{"compound": "Ga₂AlP₃", "space_group": "Pm", "system": "neutral aluminum vacancy (site 1 of 2), 24-atom supercell, referenced to the pure elements", "method": "PET-OMat-S (machine-learned potential)", "defect formation enthalpy ΔH_f [eV]": 4.71}